{"formula": "MoY2N2O2", "sg": "#187", "case": "pressurized to 2.5 GPa", "xc": "LAK", "mean density of states in a window of roughly ±0.2 eV centred on EF [states/eV per atom]": 0.129, "spin polarization near EF [%]": -5.40, "maximum atom-resolved spin moment [Bohr magnetons]": 1.256}
{"formula": "simple cubic Bi", "sg": "Pm-3m", "xc": "PBEsol+D3(BJ)", "mean density of states in a window of roughly ±0.2 eV centred on EF [states/eV per atom]": 0.508, "average vF [10⁵ m/s]": 17.84}
{"formula": "Hf6CN3", "sg": "#6", "case": "+1.5% biaxial strain parallel to (100)", "xc": "PBEsol", "mean density of states in a window of roughly ±0.2 eV centred on EF [states/eV per atom]": 0.524, "strain energy per atom [meV per atom]": 9.240, "half-trace of the in-plane stress tensor (compression negative) [GPa]": 7.059}
{"formula": "Fe2LaGe2", "sg": "#139", "xc": "PBEsol", "mean density of states in a window of roughly ±0.2 eV centred on EF [states/eV per atom]": 0.837}
{"formula": "ordered FeS0.25Te0.75", "sg": "#25", "case": "-1% biaxial strain parallel to (100)", "xc": "BLYP", "remark": "doubtful: it relaxed to a cell whose proportions differ from the given one's by over 8%", "mean density of states in a window of roughly ±0.2 eV centred on EF [states/eV per atom]": 0.776, "spin polarization near EF [%]": 21.78, "maximum atom-resolved spin moment [Bohr magnetons]": 2.661, "strain energy per atom [meV per atom]": 4.135, "half-trace of the in-plane stress tensor (compression negative) [GPa]": 0.634}
{"formula": "ordered WGe0.5Si1.5", "sg": "#8", "case": "ε_[001] = +2%, uniaxial", "xc": "PBEsol", "mean density of states in a window of roughly ±0.2 eV centred on EF [states/eV per atom]": 0.123, "strain energy per atom [meV per atom]": 6.136, "applied uniaxial stress (σ > 0 for tension) [GPa]": 7.068}
{"formula": "Ni2Si", "sg": "#225", "xc": "PBEsol", "mean density of states in a window of roughly ±0.2 eV centred on EF [states/eV per atom]": 0.713, "average vF [10⁵ m/s]": 4.319}
{"formula": "Ag3Zn", "sg": "R-3m", "xc": "LDA", "mean density of states in a window of roughly ±0.2 eV centred on EF [states/eV per atom]": 0.251, "average vF [10⁵ m/s]": 12.00}
{"formula": "PbGeS4", "sg": "Cmmm", "xc": "r2SCAN", "mean density of states in a window of roughly ±0.2 eV centred on EF [states/eV per atom]": 0.358}
{"formula": "InS", "sg": "F-43m", "xc": "RPBE", "mean density of states in a window of roughly ±0.2 eV centred on EF [states/eV per atom]": 0.583, "average vF [10⁵ m/s]": 4.599}
{"formula": "TiIr2PdSi4", "sg": "Pm", "xc": "PBEsol", "mean density of states in a window of roughly ±0.2 eV centred on EF [states/eV per atom]": 0.345}
{"formula": "AuSn8Sb", "sg": "C222", "case": "+0.75% biaxial strain in the (001) plane", "xc": "r2SCAN", "mean density of states in a window of roughly ±0.2 eV centred on EF [states/eV per atom]": 0.447, "strain energy per atom [meV per atom]": 0.682, "half-trace of the in-plane stress tensor (compression negative) [GPa]": 0.546}
{"formula": "Co2CdO3", "sg": "#119", "xc": "PBE", "remark": "not the ground state; doubtful", "mean density of states in a window of roughly ±0.2 eV centred on EF [states/eV per atom]": 0.600}
{"formula": "PdZrSe4", "sg": "#10", "xc": "WC", "mean density of states in a window of roughly ±0.2 eV centred on EF [states/eV per atom]": 0.310}
{"formula": "NbW", "sg": "Pm-3m", "xc": "PBE", "mean density of states in a window of roughly ±0.2 eV centred on EF [states/eV per atom]": 0.628, "total energy with respect to the P21/m structure [meV per atom]": 8.21}
{"formula": "AlTi4GeC2", "sg": "#187", "case": "+1.2% biaxial strain parallel to (0001)", "xc": "PBE", "mean density of states in a window of roughly ±0.2 eV centred on EF [states/eV per atom]": 0.391, "strain energy per atom [meV per atom]": 3.880, "half-trace of the in-plane stress tensor (compression negative) [GPa]": 3.821}